rev-vdW-DF2 predicts that the band of the antisymmetric C-H stretch of CH3 bonded to C (6 modes per cell) at the reacting site after the step AsH2C(CH3)3(g) → AsHC(CH3)3* + H* (at two bonded surface atoms (bare Al and bare As)) on clean AlAs(110) (1.4 nm² supercell) (remark: not checked against measurements; the product may have lower forms) has an integrated IR absorption intensity per cell, polarised along the surface normal of 44 km/mol.
PBEsol at r2SCAN's lattice gives the N_Si–B_Si pair in Si (charge 0, C3v symmetry, local vibrational mode: the highest of 2, 2-fold degenerate) a harmonic vibrational frequency (64-site supercell, single k-point) of 703 cm-1.
HSE06 on r2SCAN geometries predicts that an O atom (bonded to 2 Ga and 2 Zn; 3.84 Å from the defect) at an O vacancy holding one H (charge +1; as H on metal; the missing O was bonded to 2 In, 1 Ga and 1 Zn; nearest metals In at 2.1 Å, In at 2.2 Å, Ga at 2.2 Å, Zn at 2.6 Å and Zn at 3.6 Å) in non-crystalline In–Ga–Zn oxide with [In]:[Ga]:[Zn] = 1:3:2 (remark: such values missed their lab check; a learned potential made the glass) has a ¹⁷O quadrupole coupling constant (C_Q) of -3.02 MHz.
r2SCAN on r2SCAN+rVV10 geometries predicts that an Al atom (in CH3AlCl; bonded to C and Cl, and to 2 Ge of the surface) of reacted AlMe2Cl (split into CH3AlCl (on Ge) and CH3 (on Ge)) on clean Ge(100)-p(2×2) with buckled dimers (adsorbed at a surface density of 0.78 × 10¹⁴ per cm²) (remark: other products may be lower) has a Q_Bader of Al (ground state) of 2.12 e, a Bader charge on Al in the core-hole state, including the charge of the hole of 1.49 e and a screening electrons gained by the adsorbate with the core hole (Bader count, which overstates charge transfer) of 1.19.